Calculated properties

At the r2SCAN level, Zn<sub>2</sub>Sr (space group Imma) (r2SCAN structure, axes a < c < b) shows a G/A (ballistic) across (111) of 0.376 ×10¹⁵ S/m².
According to rev-vdW-DF2, the elementary step Ta((CH<sub>3</sub>)<sub>3</sub>CN)(NH<sub>2</sub>)* → Ta(NH<sub>2</sub>)* + (CH<sub>3</sub>)<sub>3</sub>CN* over ε-TaN(10-11) with N termination has a Ta–N distance in the transition state, breaking bond of 3.33 Å, a ν<sub>imag</sub> of the transition state (magnitude, slab frozen) of 57 cm-1, a net adsorbate charge at the transition state from Bader analysis of 0.00 e and a ZPE difference between transition state and initial state of -0.05 eV.
At the r2SCAN molecular dynamics level, one impact of a neutral 25 eV O atom on clean Cu(111) surface (incident along the normal, aimed at a point 0.1 Å from the highest Cu atom, on a line that passes 0.10 Å from Cu at the top and 1.36 Å from Cu 2.1 Å below the top, slab at 0 K, depths below the host's highest atom, negative above it) (remark: one trajectory, not a mean) shows a kinetic energy of the target slab 0.5 fs into the simulation of 0.00 eV, a kinetic energy of the target slab 4.1 fs into the simulation of 0.00 eV, a kinetic energy of the target slab 7.6 fs into the simulation of 0.01 eV, a kinetic energy of the target slab 12.2 fs into the simulation of 4.45 eV, a kinetic energy of the target slab 13.5 fs into the simulation of 10.86 eV and a kinetic energy of the target slab 19.1 fs into the simulation of 15.61 eV.
At the LAK on r2SCAN geometries level, a Zn atom (bonded to 4 O; 3.53 Å from the defect) at an O vacancy (charge +2; the missing O was bonded to 3 In and 1 Ga; nearest metals In at 2.0 Å, Ga at 2.2 Å, In at 2.4 Å, In at 2.8 Å and Zn at 3.5 Å) in low-density amorphous InGaZnO<sub>4</sub> (4.75 g/cm³) (remark: such values missed their lab check; a learned potential made the glass) shows a QCC C_Q for Zn-67 of -18.3 MHz.
At the PBEsol ΔSCF on r2SCAN+rVV10 geometries level, a surface Zn atom (bonded to O, and to 2 N of the adsorbate; 1.5 Å above the adsorbate-free surface's top heavy atom) beside the adsorbed product of the step Hf(NMe2)3* → Hf(NMe2)2* + NMe2* (earlier: Hf(NMe2)4 dissociates at its bond to NMe2) on bare wurtzite ZnO(10-10) surface (coverage 0.75 per nm²) (remark: its lab check passed, but had no case like this; the product may have lower forms) shows a ΔBE(Zn 2p3/2) vs. the substrate peak of 1.31 eV.
According to rev-vdW-DF2, the reaction Mo(HN(CH3)2)N* → MoN* + HN(CH3)2* on Mo/N-terminated β-Mo2N(001) (remark: this method puts whole depositions too far uphill; the program warned about an electronic state) has a reaction energy with each species adsorbed separately of 0.29 eV.
At the DD-RSH-CAM level, an interstitial carbon atom (C<sub>i</sub>) in bixbyite scandium(III) oxide (remark: a further charge may be stable; a lower state may be missing; this method missed its lab check) shows a maximum stable charge state of 4 e and a lowest charge state that is stable of 0.00 e.
According to rev-vdW-DF2//r2SCAN+rVV10, MoO2Cl2 adsorbed on a full inhibitor layer of 1,3-dimethylimidazol-2-ylidene (bound by IMe → C5H7N2* + ½ H2; 2.6 per nm²), less one molecule per cell, on clean Mo(110) surface (1.54 nm² cell) (remark: not checked against measurements; its electronic state is in doubt) has a molecular adsorption energy (negative if bound) of -4.76 eV.
According to LDA, Al-doped, O-deficient tetragonal ZrO<sub>2</sub> (P42/nmc) with Al on 6.25% of cation sites and compensating vacancies on 1.56% of O sites (clamped to the polar phase's (111) plane at +1% biaxial strain, in its own lowest orientation, one quasi-random Zr30Al2O63 cell) (remark: the same calculation in r2SCAN+rVV10 missed its lab check) has a relative energy (polar Pca2_1 film = 0) of -3.9 meV per formula unit.
According to HSE06 (relaxed in HSE06), interstitial H in a non-crystalline In-Ga-Zn mixed oxide (In:Ga:Zn = 1:4:1 by moles of metal) (mean over samples, Fermi level at the conduction band minimum, against ½H2) (remark: a learned potential made the glass; not checked against measurements) has an E<sub>f</sub> at the most stable site (q = +1) of -0.66 eV and an E<sub>form</sub> at the most stable site (q = -1, hydride only for q = -1) of 0.25 eV.
At the PBEsol level, a single Rh adatom at an A-type step on Rh(111) with Al in every other edge site (remark: the added element's arrangement is assumed) shows an adatom energy at the step bottom relative to the terrace of -1.449 eV.
At the r2SCAN level, a peroxo defect of charge +2 arising from hole self-trapping in noncrystalline In-Ga oxide (In:Ga molar ratio 3:1) (on atoms within a few Å of an O site at the top of the valence band, originally bonded to Ga at 1.82 Å, In at 2.06 Å, In at 2.10 Å, Fermi level at the conduction band minimum, against the perfect film) (remark: a learned potential made the glass; not checked against measurements, and a related check on crystals missed; one site in one model) shows a formation energy in charge state +2 of 1.72 eV.
According to transition-state theory on rev-vdW-DF2//r2SCAN+rVV10, the reaction C5H7O2* + NH3 → Hacac + NH2* at a full inhibitor layer of acetylacetone (enol) (bound by Hacac → C5H7O2* + ½ H2; 2.5 per nm²) on bare Ru(0001) (1.57 nm² cell, gas at 10 Pa) (remark: r2SCAN+rVV10 missed its lab check on layers' densities and losses; a higher saddle may lie on the way) has a k<sub>B</sub> T² d ln k/dT for the reaction from the adsorbed state at 250 °C of 1.23 eV, a log10 of the rate constant from the adsorbed state in s⁻¹ at 250 °C of 1.9, a base-10 logarithm of the reverse rate coefficient in s⁻¹ at 250 °C of 6.7 and a log10 of the reactive uptake coefficient at 250 °C of -10.2.
At the PBEsol level, calcium- and silicon-codoped wurtzite Al<sub>0.75</sub>Sc<sub>0.25</sub>N, with 4.17% and 4.17% of cation sites occupied, respectively (stress-free, one quasi-random Al32Sc12Si2Ca2N48 cell) (remark: the same calculation in r2SCAN+rVV10 missed its lab check) shows a k_t² of 16.9 %.
At the PBEsol on r2SCAN geometries level, an extra Al atom in amorphous phosphosilicate with eight Si per P (charge 0, mean over cells) (remark: not checked against measurements; the glass is a bond-switching model; a saddle is unconfirmed; charge or spin leaves the guest in some cells; a lower path may be missing) shows an E<sub>m</sub> for migration 10 Å away from the lowest-energy site of 5.43 eV.
At the HISS level, a niobium substitutional on silicon (NbSi) in alpha-quartz silicon dioxide (space group P3<sub>2</sub>21) (net spin 2 μB at charge -1 and 1 μB at charge -2) shows a ΔQ in the one-dimensional configuration coordinate diagram (-1/-2) of 10.91 amu^½ Å and a largest shift in atomic position between the relaxed -1 and -2 charge states of 1.43 Å.
At the r2SCAN level, one H sitting in an O vacancy of amorphous In-Zn oxide having In:Zn = 1:2 (charge +1, with H bonded to In at 1.86 Å, In at 1.99 Å, and 2.67 Å from the nearest O) (remark: a learned potential made the glass; this method's wavenumbers just missed their lab check) shows a highest harmonic vibrational frequency of H of 1477 cm-1 and a H Bader charge of -0.47 e.
At the r2SCAN level, interstitial P in zinc-blende InP (space group F-43m) (charge -1) shows an average net Bader charge of 2 phosphorus atoms at a distance of 1.1 Å from the defect centre of -0.61 e, an average net Bader charge of 2 indium atoms at a distance of 2.6 Å from the defect centre of 0.85 e, an average net Bader charge of 2 indium atoms at a distance of 3.0 Å from the defect centre of 0.78 e, an average net Bader charge of 2 phosphorus atoms at a distance of 3.9 Å from the defect centre of -0.78 e, an average net Bader charge of 2 phosphorus atoms at a distance of 4.2 Å from the defect centre of -0.81 e and an average net Bader charge of 2 phosphorus atoms at a distance of 4.3 Å from the defect centre of -0.81 e.
According to rev-vdW-DF2, the reaction Ir(cyclo[C(CH2)CHCHCHCH])(cod)* → Ir(cod)* + cyclo[C(CH2)CHCHCHCH]* on Ir(111) (cod: 1,5-cyclooctadiene) has an Ir–C distance in the transition state, breaking bond of 2.54 Å, a ν<sub>imag</sub> of the transition state (magnitude, slab frozen) of 237 cm-1, a net adsorbate charge at the transition state from Bader analysis of 0.06 e and a ZPE difference between transition state and initial state of -0.07 eV.
According to DD-PBE0 on HSE06 geometries, a magnesium substitutional on gallium (MgGa) in β-gallia (charge 0, spin 1/2, on the Ga site with 6 O at a mean 2.00 Å, about C1 symmetry, nucleus: Ga with 4 O at 1.81 to 1.92 Å, 1.92 Å from the atom with the most spin) (remark: the isotropic part lacks core polarization) has a Fermi contact term for ⁶⁹Ga of -75.4 MHz and an anisotropic part (A∥ − a<sub>iso</sub>)/2 of the ⁶⁹Ga hyperfine interaction of 2.15 MHz.
According to PBEsol, Co<sub>6</sub>LiGe<sub>6</sub> (space group P6/mmm) (r2SCAN structure) has a v<sub>F</sub> (Fermi-surface average) of 3.99 ×10⁵ m/s.
According to ωB97M-V//ωB97X-D3(BJ), gaseous Ru(CO)4 (name: tetracarbonylruthenium) has a carbon 2p content of the orbital containing the added electron in the relaxed negative ion of 45 %, an oxygen 2p content of the orbital containing the added electron in the relaxed negative ion of 20 %, a ruthenium 4d content of the orbital containing the added electron in the relaxed negative ion of 17 %, a carbon 2s content of the orbital containing the added electron in the relaxed negative ion of 8 %, a residual weight of the relaxed anion's extra-electron orbital after projecting out the occupied free-atom shells of 7 % and an RMS radius of the excess-electron orbital in the relaxed anion of 2.2 Å.
According to HSE06, model 2 of the a-SiO<sub>2</sub>/a-InGaZnO<sub>4</sub> interface with a nearby O vacancy and added N (1.7 Å into the amorphous SiO2 from interface 1) (remark: one site in one model; includes a wider rearrangement of the stack; not checked against measurements) has a passivation energy with respect to molecular N<sub>2</sub> for E<sub>F</sub> at midgap of amorphous InGaZnO<sub>4</sub> (exothermic < 0) of 1.07 eV and a defect passivation energy using NH<sub>3</sub> precursor, 3/2 H<sub>2</sub> released, mid-gap Fermi level of amorphous InGaZnO<sub>4</sub> (negative = energy released) of 2.18 eV.
At the r2SCAN level, O at the coincidence interface of Ir(111) with O-terminated α-quartz SiO2(0001) (one solute atom per 0.83 nm², matched at 13:4 surface cells, rotated by 13.9°, SiO2 strained by -0.4% and -0.4%) (remark: this method missed its lab check; an idealized interface, with no sites tried inside the SiO2; the partner has distorted; the fracture surfaces are metastable; the bare oxygen-rich face may have a lower form) shows a ΔW<sub>sep</sub> per solute atom (Rice-Wang), solute on the Ir fracture surface, negative for embrittlement of -0.80 eV and an areal change in interface separation energy caused by the solute, solute left on the Ir surface of -0.15 J/m2.
According to LAK on r2SCAN geometries, a Zn atom (bonded to 4 O; 2.74 Å from the defect) at interstitial H (charge +1; as a hydroxyl; nearest metals Zn at 2.3 Å, Zn at 2.3 Å, Zn at 2.7 Å, Zn at 2.7 Å and Ga at 2.8 Å) in amorphous indium gallium zinc oxide with an atomic ratio of In:Ga:Zn = 2:1:3 (remark: such values missed their lab check; a learned potential made the glass) has a QCC C_Q for Zn-67 of -17.1 MHz.
According to scalar-relativistic r2SCAN, an isolated neutral C–Ti atom pair (lowest electronic state found, the interaction energy over the bare nuclei's repulsion) (remark: not checked against measurements) has a V(r)/[Z₁Z₂e²/(4πε₀r)] at a separation of 0.35 Å of 0.155, a V(r)/[Z₁Z₂e²/(4πε₀r)] at a separation of 0.4 Å of 0.128, a V(r)/[Z₁Z₂e²/(4πε₀r)] at a separation of 0.45 Å of 0.107 and a V(r)/[Z₁Z₂e²/(4πε₀r)] at a separation of 0.5 Å of 0.0898.
At the ωB97M-V//ωB97X-D3(BJ) level, gaseous Co(tmeda)Cl2 (tmeda: tetramethylethylenediamine) shows a multiplicity of the electronic ground state of 4.
According to ωB97M-V//r2SCAN+rVV10, the reaction C3H9OSi* + H2 → C3H10OSi + H* at a full inhibitor layer of chlorotrimethylsilane (bound by SiMe3Cl + H* → SiC3H9* + HCl; 2.7 per nm²) on amorphous Al2O3 with 7.2 OH per nm² (1.11 nm² cell) (remark: r2SCAN+rVV10 missed its lab check on layers' densities and losses; one patch of a glass that a learned potential made; other bonds change too; the slab has a lower form) has a reaction energy to the adsorbed products, relative to the separated reactants of 0.94 eV, an energy of the separated products relative to the separated reactants of 2.32 eV and a desorption energy of the gaseous by-product of 1.38 eV.
According to DD-r2SCAN, the vacancy–oxygen complex (Va<sub>Si</sub>–O<sub>i</sub>) in elemental silicon (net spin 0 μB at charge 0 and 1 μB at charge -1) (remark: such barriers missed their lab check, and real ones can be far lower) has a classical barrier to electron trapping by the defect in charge state 0, from configuration-coordinate curves of 0.06 eV, a non-radiative electron-capture barrier by Marcus theory, starting from charge state 0 of 0.08 eV and a hole capture barrier from Marcus theory (initial charge state -1) of 0.84 eV.
According to r2SCAN+rVV10, the reaction Zn(CH3)2(g) + H* → ZnCH3* + CH4(g) (exchange with a surface group; the molecule's C atom bonds to the surface group's H atom, and the rest of the molecule stays on the surface) at a surface P atom on H-covered GaP(001)-2×2 (one H on each dimer, 1.18 nm² cell) has a TS distance between the C and H atoms that become bonded of 1.54 Å, a d(Zn–C) at the TS (bond cleaved) of 2.07 Å, a d(P–H) at the TS (bond cleaved) of 1.70 Å and a lower bound on the TS imaginary frequency of 1082 cm-1.
At the r2SCAN with semicore states level, a Zn atom (bonded to 4 O at 1.87 to 2.08 Å) in Ga-Zn-O in the amorphous phase (Ga:Zn at. ratio 2:1) (defect-free, quenched sample 2) (remark: such values missed their lab check; a learned potential made the glass) shows a QCC C_Q for Zn-67 of 25.6 MHz.
At the RPBE//r2SCAN+rVV10 level, the reaction Ba* + 2 F* + CH4(g) → Ba vacancy + BaF(CH3)(g) + HF(g) at a top Ba atom (originally bonded to 7 F) on BaF<sub>2</sub>(111) facet (1.48 nm² cell) (remark: r2SCAN+rVV10 missed its lab check on which materials etch) shows an overall energy of reaction per atom etched of 7.09 eV.